DFT results

| compound | functional | remark | result |
|---|---|---|---|
| Sr adatom on free-standing 1L 1H-WS2 with one V_W point defect | rev-vdW-DF2 on r2SCAN+rVV10 geometries | not checked against measurements; leaving the opening costs more | ΔE‡ for passage through the sheet, relative to the landing site 1.26 eV |
| one Ta adatom on free-standing monolayer h-BN with a tetravacancy (one N and its three neighbours removed) whose 6 rim atoms each hold one H | RPBE on r2SCAN+rVV10 geometries | not checked against measurements | ΔE‡ for passage through the sheet, relative to the landing site 0.77 eV |
| lone cobalt atom on a free-standing one-layer 1H-WSe2 membrane with a small pore of two neighbouring missing Se columns | rev-vdW-DF2 on r2SCAN+rVV10 geometries | not checked against measurements; assumes that the spin changes freely; leaving the opening costs more | ΔE‡ for passage through the sheet, relative to the landing site 0.51 eV |
| one Pd atom on free-standing monolayer 1H-MoS2 with one S vacancy in the upper face | r2SCAN+rVV10 | not checked against measurements | crossing barrier from the upper face to the lower face, with the landed adatom as initial state 6.06 eV; through-layer migration barrier for an atom landing on the lower face, relative to its landing site 4.13 eV |
| single Ni atom adsorbed on unsupported monolayer h-BN with an O-substituted B vacancy (3 rim sites occupied by O) | rev-vdW-DF2 on r2SCAN+rVV10 geometries | not checked against measurements; an electronic state is unsure; assumes that the spin changes freely | ΔE‡ for passage through the sheet, relative to the landing site 0.72 eV |
| one Bi atom on free-standing graphene with a four-atom hole (one C and its three neighbours) | r2SCAN+rVV10 | not checked against measurements; assumes that the spin changes freely | ΔE‡ for passage through the sheet, relative to the landing site 2.13 eV |
| single Pt atom on freestanding 1T-HfSe2 monolayer with two Se vacancies at nearest sites on opposite faces | rev-vdW-DF2 on r2SCAN+rVV10 geometries | not checked against measurements; may not be converged; the empty opening is metastable; leaving the opening costs more | ΔE‡ for passage through the sheet, relative to the landing site 0.95 eV |
| Re adatom on a free-standing h-BN monolayer with a 21.8° 5-7 grain boundary with B-B bonds | r2SCAN+rVV10 | not checked against measurements; assumes that the spin changes freely | crossing barrier from the upper face to the lower face, with the landed adatom as initial state 1.95 eV; through-layer migration barrier for an atom landing on the lower face, relative to its landing site 1.35 eV |
| single Na atom on Se-deficient freestanding monolayer 1H-WSe2, one Se atom removed from the top surface | r2SCAN+rVV10 | not checked against measurements | crossing barrier from the upper face to the lower face, with the landed adatom as initial state 6.28 eV; through-layer migration barrier for an atom landing on the lower face, relative to its landing site 5.71 eV |
| one Rh atom on free-standing monolayer 1T-PtS2 with one S vacancy in the upper face | r2SCAN+rVV10 | not checked against measurements | crossing barrier from the upper face to the lower face, with the landed adatom as initial state 2.74 eV; through-layer migration barrier for an atom landing on the lower face, relative to its landing site 1.69 eV |
| 1T-PtS2 monolayer, free-standing, with one top-side S point vacancy and one Y atom | r2SCAN+rVV10 | not checked against measurements; a trap on the path costs more to leave; from below, a trap on the path costs more to leave | crossing barrier from the upper face to the lower face, with the landed adatom as initial state 1.70 eV; through-layer migration barrier for an atom landing on the lower face, relative to its landing site 1.14 eV |
| one Ag adatom on free-standing monolayer 1H-MoS2 with three vacant S columns around one ring | rev-vdW-DF2 on r2SCAN+rVV10 geometries | not checked against measurements; assumes that the spin changes freely | ΔE‡ for passage through the sheet, relative to the landing site 2.45 eV |
| one Pt atom on free-standing monolayer h-BN with a divacancy | rev-vdW-DF2 on r2SCAN+rVV10 geometries | not checked against measurements; assumes that the spin changes freely; leaving the opening costs more | ΔE‡ for passage through the sheet, relative to the landing site 0.26 eV |
| one Mg adatom on unsupported graphene with a double vacancy whose 4 dangling bonds are each capped by one H | RPBE on r2SCAN+rVV10 geometries | not checked against measurements | ΔE‡ for passage through the sheet, relative to the landing site 1.86 eV |
| one Ag atom on free-standing graphene with a four-atom hole (one C and its three neighbours) whose 6 rim atoms each carry one H | rev-vdW-DF2 on r2SCAN+rVV10 geometries | not checked against measurements | ΔE‡ for passage through the sheet, relative to the landing site 0.98 eV |
| one Cu atom on free-standing graphene with a divacancy | r2SCAN+rVV10 | not checked against measurements; the atom falls into the opening, which then holds it; leaving the opening costs more | ΔE‡ for passage through the sheet, relative to the landing site 0.00 eV |
| one Cu atom on free-standing monolayer h-BN with a single B vacancy whose 3 rim atoms are replaced by O | r2SCAN+rVV10 | not checked against measurements | ΔE‡ for passage through the sheet, relative to the landing site 2.39 eV |
| Ti adatom on freestanding h-BN monolayer with a B vacancy, biaxially stretched by 4% | r2SCAN+rVV10 | not checked against measurements; leaving the opening costs more | ΔE‡ for passage through the sheet, relative to the landing site 0.59 eV |
| one Na atom on ideal, vacancy-free freestanding monolayer graphene | RPBE on r2SCAN+rVV10 geometries | not checked against measurements | ΔE‡ for passage through the sheet, relative to the landing site 12.27 eV |
| one ruthenium atom on an unsupported, defect-free monolayer of 1H-NbS2 | rev-vdW-DF2 | not checked against measurements | ΔE‡ for passage through the sheet, relative to the landing site 1.88 eV; penetration barrier through the sheet from the most stable site 2.83 eV |
| one Ru atom on free-standing pristine monolayer 1H-MoS2, at 2% biaxial tension | rev-vdW-DF2 on r2SCAN+rVV10 geometries | not checked against measurements; assumes that the spin changes freely | ΔE‡ for passage through the sheet, relative to the landing site 2.02 eV |
| one V atom on a free-standing trigonal-prismatic (1H) MoSe2 monolayer lacking one Se atom in the upper face and the Se atom directly beneath it | HSE06+rVV10 on r2SCAN+rVV10 geometries | not checked against measurements; leaving the opening costs more | ΔE‡ for passage through the sheet, relative to the landing site 1.84 eV |
| single V atom on S-deficient freestanding monolayer 1H-TaS2, one S atom removed from the top surface | RPBE on rev-vdW-DF2 geometries | not checked against measurements | crossing barrier from the upper face to the lower face, with the landed adatom as initial state 1.96 eV; through-layer migration barrier for an atom landing on the lower face, relative to its landing site 2.03 eV |
| one Hf atom on free-standing monolayer 1H-WS2 with one W vacancy | r2SCAN+rVV10 | not checked against measurements; the atom falls into the opening, which then holds it; leaving the opening costs more | ΔE‡ for passage through the sheet, relative to the landing site 0.00 eV |